DFT results

Q: What does LAK on r2SCAN geometries give for an O atom (bonded to 1 In, 2 Ga and 1 Zn; 3.69 Å from the defect) at an O vacancy (charge 0; the missing O was bonded to 1 Ga and 2 Zn; nearest metals Zn at 1.4 Å, Zn at 1.6 Å, Ga at 1.6 Å, Zn at 3.5 Å and Ga at 3.6 Å) in a-InGaZnO4 at a low density of 5.24 g/cm³ (remark: such values missed their lab check; a learned potential made the glass)?
A: The electric quadrupole coupling constant C_Q of the O-17 nucleus is 3.61 MHz.